{"compound": "ordered Ge0.5Si2.5N4", "space_group": "#6", "system": "-1.5% biaxial strain in the (010) plane", "method": "PBEsol", "volume per atom [Å³ per atom]": 11}
{"compound": "Zn2Fe4Cs2O7", "space_group": "#136", "method": "PBE+U", "volume per atom [Å³ per atom]": 15}
{"compound": "CoAuSi4", "space_group": "R-3m", "method": "PBE", "volume per atom [Å³ per atom]": 15}
{"compound": "Mg2PBr", "space_group": "#156", "system": "-2.4% biaxial strain in the (0001) plane", "method": "PBE", "remark": "without LO-TO splitting", "highest optical phonon frequency at Γ [cm⁻¹]": 334}
{"compound": "NbCr2AlP4", "space_group": "Pm", "system": "at 6 GPa", "method": "PET-OMat-S (machine-learned potential)", "volume per atom [Å³ per atom]": 14}
{"compound": "LaMnCo", "space_group": "Imma", "system": "+1.5% biaxial strain in the (001) plane", "method": "PBE", "volume per atom [Å³ per atom]": 18}
{"compound": "TiSi2O6", "space_group": "C2", "system": "+1% uniaxial strain along [010]", "method": "LAK", "hole eff. mass (directional harmonic avg.) [m_e]": 2.812, "energy relative to the unstrained structure [meV atom⁻¹]": 0.067, "uniaxial stress (tension positive) [GPa]": 0.539}
{"compound": "MoW2S6", "system": "2D slab", "method": "GFN1-xTB (tight binding)", "CBM effective mass [m_e]": 0.48}
{"compound": "NaCuSe", "space_group": "P4/nmm", "system": "+2% uniaxial strain along [110]", "method": "PBEsol", "remark": "without LO-TO splitting", "highest optical phonon frequency at Γ [cm⁻¹]": 197}
{"compound": "Na4TeO5", "space_group": "#2", "system": "-3.6% biaxial strain in the (100) plane", "method": "PBE0@PBE", "calculated Eg^dir [eV]": 4.689}
{"compound": "α-silicon nitride", "measured": "formation enthalpy = -828.9 kJ/mol (α)", "method": "r²SCAN", "ΔHf [eV per atom]": -1.3}
{"compound": "B2NP", "space_group": "#8", "system": "+0.75% biaxial strain in the (001) plane", "method": "HSE06@PBE", "calculated Eg^dir [eV]": 1.979}
{"compound": "AlNi2Ru", "space_group": "#225", "method": "PET-OMat-S (machine-learned potential)", "volume per atom [Å³ per atom]": 12}
{"compound": "MnOTe", "space_group": "#44", "measured": "MnOTe (phase not stated): density = 5.08 g/cm³ (powder)", "method": "PBEsol", "unit-cell parameter a [Å]": 6.878, "b-axis lattice constant [Å]": 6.881, "c lattice constant [Å]": 9.574, "ρ [g/cm³]": 5.821, "mean NN distance [Å]": 2.161, "min. Te–1NN distance [Å]": 2.670}
{"compound": "alpha-Ga2O3", "space_group": "R-3c", "system": "+1% biaxial strain in the (0001) plane", "measured": "unstrained Ga2O3 (α, corundum, R-3c): band gap = 5.1 eV", "method": "LDA", "calculated band gap Eg [eV]": 2.0}
{"compound": "Zn5Pr", "space_group": "#191", "method": "PBE", "magnetization M [μB/atom]": 0.4}
{"compound": "ordered CdSe0.5S0.5", "space_group": "#115", "system": "+0.75% biaxial strain in the (001) plane", "method": "SevenNet-0 (machine-learned potential)", "remark": "without LO-TO splitting", "highest optical phonon frequency at Γ [cm⁻¹]": 228}
{"compound": "ordered InTe0.125S0.125Se0.75", "space_group": "#160", "system": "-3% biaxial strain in the (0001) plane, other dimensions held", "method": "r²SCAN+D3(BJ)", "calculated Eg^dir [eV]": 1.136}
{"compound": "Ni2PrSb2", "space_group": "#139", "method": "r²SCAN+rVV10", "remark": "not the ground state", "volume per atom [Å³ per atom]": 20}
{"compound": "PtZnSr3O6", "space_group": "#167", "method": "PBE", "remark": "doubtful", "CBM effective mass [m_e]": 0.41}
{"compound": "ordered In0.25Al0.75P", "space_group": "#38", "system": "on the lattice of InAl3As4", "method": "PBEsol0", "calculated Eg^dir [eV]": 2.786}
{"compound": "ordered MgS0.25Se0.75", "space_group": "#6", "method": "HSE06@PBE", "calculated Eg^dir [eV]": 3.729}
{"compound": "LuSiGeNbO8", "space_group": "#119", "method": "SevenNet-l3i5 (machine-learned potential)", "bulk elastic modulus [GPa]": 205}
{"compound": "cadmium selenate (CdSeO4)", "space_group": "#63", "method": "r²SCAN", "volume per atom [Å³ per atom]": 14}